Simulation summary

## TiMo3As4 (space group Pm, No. 6)
r2SCAN results
electric field gradient (EFG) Vzz at titanium nuclei: -1.40 ×10²¹ V/m²
asymmetry parameter of the electric field gradient at Ti: 0.95
Ti quadrupolar coupling constant CQ (absolute value): 8.36 MHz
highest nuclear quadrupole resonance frequency of titanium: 1.62 MHz

## Sb5O7I (space group P-62c, No. 190)
r2SCAN+rVV10 results
electric field gradient (EFG) Vzz at iodine nuclei: -2.05 ×10²¹ V/m²
asymmetry parameter of the electric field gradient at I: 0.00
I quadrupolar coupling constant CQ (absolute value): 34.1 MHz
highest nuclear quadrupole resonance frequency of iodine: 10.2 MHz

## Ca2IrCu (space group Amm2, No. 38)
r2SCAN results
electric field gradient (EFG) Vzz at copper nuclei: -4.50 ×10²¹ V/m²
asymmetry parameter of the electric field gradient at Cu: 0.48
Cu quadrupolar coupling constant CQ (absolute value): 24.0 MHz
highest nuclear quadrupole resonance frequency of copper: 12.4 MHz

## LaWGe3 (space group P63/mmc, No. 194)
r2SCAN results
electric field gradient (EFG) Vzz at germanium nuclei: 5.64 ×10²¹ V/m²
asymmetry parameter of the electric field gradient at Ge: 0.34
Ge quadrupolar coupling constant CQ (absolute value): 26.7 MHz
highest nuclear quadrupole resonance frequency of germanium: 4.41 MHz

## Ba2YGaO5 (space group P21/c, No. 14)
r2SCAN results
electric field gradient (EFG) Vzz at yttrium nuclei: 9.41 ×10²¹ V/m²
asymmetry parameter of the electric field gradient at Y: 0.28
electric field gradient (EFG) Vzz at gallium nuclei: -3.39 ×10²¹ V/m²
asymmetry parameter of the electric field gradient at Ga: 0.71
Ga quadrupolar coupling constant CQ (absolute value): 14.0 MHz
highest nuclear quadrupole resonance frequency of gallium: 7.58 MHz

## K2In2B2P4O16(OH)2 (space group P-1, No. 2)
r2SCAN results
electric field gradient (EFG) Vzz at boron nuclei: 0.28 ×10²¹ V/m²
asymmetry parameter of the electric field gradient at B: 0.44
B quadrupolar coupling constant CQ (absolute value): 0.278 MHz
highest nuclear quadrupole resonance frequency of boron: 0.143 MHz

## InTaO4 (space group Pbcn, No. 60)
r2SCAN results
electric field gradient (EFG) Vzz at indium nuclei: 5.68 ×10²¹ V/m²
asymmetry parameter of the electric field gradient at In: 0.78
In quadrupolar coupling constant CQ (absolute value): 106 MHz
highest nuclear quadrupole resonance frequency of indium: 16.8 MHz
electric field gradient (EFG) Vzz at tantalum nuclei: -3.92 ×10²¹ V/m²
asymmetry parameter of the electric field gradient at Ta: 0.99

## LaVO2(IO3)4·H2O (space group P21, No. 4)
r2SCAN results
electric field gradient (EFG) Vzz at lanthanum nuclei: 11.5 ×10²¹ V/m²
asymmetry parameter of the electric field gradient at La: 0.40
La quadrupolar coupling constant CQ (absolute value): 57.4 MHz
highest nuclear quadrupole resonance frequency of lanthanum: 12.1 MHz
electric field gradient (EFG) Vzz at vanadium nuclei: -7.18 ×10²¹ V/m²
asymmetry parameter of the electric field gradient at V: 0.70

## Ba2In3Sn2 (space group C2/m, No. 12)
r2SCAN results
electric field gradient (EFG) Vzz at barium nuclei: 4.51 ×10²¹ V/m²
asymmetry parameter of the electric field gradient at Ba: 0.47
Ba quadrupolar coupling constant CQ (absolute value): 25.8 MHz
highest nuclear quadrupole resonance frequency of barium: 13.3 MHz
electric field gradient (EFG) Vzz at tin nuclei: -9.55 ×10²¹ V/m²
asymmetry parameter of the electric field gradient at Sn: 0.40

## NaEuTiNbO6F (space group Imma, No. 74)
r2SCAN results
electric field gradient (EFG) Vzz at fluorine nuclei: 1.02 ×10²¹ V/m²
asymmetry parameter of the electric field gradient at F: 0.78

## SbSeBr (space group Pnma, No. 62)
r2SCAN+rVV10 results
electric field gradient (EFG) Vzz at bromine nuclei: -18.7 ×10²¹ V/m²
asymmetry parameter of the electric field gradient at Br: 0.48
Br quadrupolar coupling constant CQ (absolute value): 140 MHz
highest nuclear quadrupole resonance frequency of bromine: 72.5 MHz

## KY(SeO4)2 (space group C2/m)
r2SCAN results
electric field gradient (EFG) Vzz at potassium nuclei: -1.47 ×10²¹ V/m²
asymmetry parameter of the electric field gradient at K: 0.24
K quadrupolar coupling constant CQ (absolute value): 2.15 MHz
highest nuclear quadrupole resonance frequency of potassium: 1.08 MHz
electric field gradient (EFG) Vzz at yttrium nuclei: -3.46 ×10²¹ V/m²
asymmetry parameter of the electric field gradient at Y: 0.18